Within SCAN, a (001) slab of B20 ruthenium monosilicide (7.0 Å thick film) is found to have a WF of 4.75 eV.

A (010) slab of Pt3NiSi4 [P21/m] (8.8 Å thick film) was studied in DFT-r2SCAN, where its WF equals 4.97 eV.

A (100) film of WMoSi4 (~8 Å thick ({001} of the parent tetragonal lattice), outermost Si replaced by As) was studied in DFT-PBE, where its WF equals 4.75 eV.

A (010) slab of Fe3Co2 [Fmmm] (5.9 Å thick film) was studied in DFT-PBEsol, where its WF equals 5.00 eV.

A (101) slab of khatyrkite (Al2Cu) (5.7 Å thick film) was studied in DFT-PBE, where its WF equals 4.43 eV.

A (110) film of Au5Ag (around 8 Å thick, {210} surface in the parent cubic setting, substitutional Ni on the outermost Au sites) was studied in DFT-r2SCAN (remark: doubtful), where its WF equals 4.35 eV.

A (110) slab of HfZrN2 [P4/mmm] (11.3 Å thick film) was studied in DFT-PBEsol, where its WF equals 2.37 eV.

Within DFT-PBEsol, a (11-20) slab of LuThAl6 [P-6m2] (6.3 Å thick film) is found to have a WF of 3.87 eV.

A (100) slab of SrNi2Ge2 [I4/mmm] (8.4 Å thick film) was studied in DFT-PBE, where its WF equals 3.89 eV.

A (0001) slab of 2H-gold (12.0 Å thick film) was studied in rSCAN, where its WF equals 5.31 eV. When Au (Fm-3m) is measured, the work function is 5.1 eV (photoelectric).

A (111) slab of Ru3Pt [Pm-3m] (4.4 Å thick film) was studied in DFT-PBEsol, where its WF equals 5.27 eV.

A (110) film of CoAl (about 8 Å thick, with Ru for the outermost Al) was studied in DFT-PBE, where its WF equals 5.04 eV.

The (110) surface of rock-salt TaC [Fm-3m] (6.3 Å film) was studied in DFT-PBEsol, where its WF equals 4.27 eV. As measured, TaC (Fm-3m) has a work function of 3.93 eV (298 K).

A (010) slab of PtNiGe2 [Pmn21] (16.7 Å thick film) was studied in DFT-r2SCAN, where its WF equals 4.77 eV.

Within rev-vdW-DF2, a (010) slab of Ta3CN2 [Amm2] (9.1 Å thick film) is found to have a WF of 4.72 eV.

A sheet of 1T-titanium diselenide (1-layer-thick film) was studied in rev-vdW-DF2, where its WF equals 5.48 eV.

Within DFT (LDA), a (001) slab of MnP-type nickel germanide (11.5 Å thick film) is found to have a WF of 4.51 eV.

Within DFT-PBEsol, the (11-20) surface of TaInS2 [P-6m2] (6.7 Å film) is found to have a WF of 4.32 eV.

Within DFT-PBEsol, a (001) slab of Cu3Al2 [C2/m] (4.2 Å thick film) is found to have a WF of 4.50 eV.

A (110) slab of PtSn4-type IrSn4 (5.6 Å thick film) was studied in DFT-PBE, where its WF equals 4.26 eV.

A sheet of Sn4Te5SSe2 was studied in DFT-PBE (remark: doubtful), where its WF equals 4.93 eV.

A (0001) slab of Fe3Sn [P63/mmc] (8.5 Å thick film) was studied in DFT-PBEsol, where its WF equals 4.64 eV.

A sheet of TiSnSe4 [C2/m] (1-layer-thick film) was studied in PBE+D3(BJ), where its WF equals 5.71 eV.

Within PBE+D3(BJ), a (001) film of LiAg2 (t_film ≈ 14 Å, surface ∥ parent {0001}_hex, Cd replacing the outermost Ag) is found to have a WF of 4.02 eV.

A (110) slab of NaBi [P4/mmm] (4.8 Å thick film) was studied in r2SCAN+rVV10, where its WF equals 2.92 eV.

The (001) surface of PtPdGeSi [P21/m] (18.2 Å film) was studied in RPBE, where its WF equals 4.27 eV.

A (100) slab of MgZr2TiBi2 [Immm] (6.3 Å thick film) was studied in DFT-PBE, where its WF equals 3.76 eV.

Within DFT-PBE, the (11-20) surface of ZrTaN2 [P-6m2] (7.7 Å film) is found to have a WF of 3.91 eV.

Within DFT-PBE, the (100) surface of AgAl [P2/m] (3.7 Å film) is found to have a WF of 3.96 eV.

A (10-10) slab of MnZnTe2 [P-3m1] (10.7 Å thick film) was studied in DFT-PBE, where its WF equals 4.81 eV.

Within revPBE, a (001) slab of FeB-type hafnium monosilicide (7.8 Å thick film) is found to have a WF of 3.92 eV.

Within DFT-PBEsol, a (110) slab of TiVGe2Si2 [F222] (8.4 Å thick film) is found to have a WF of 4.18 eV.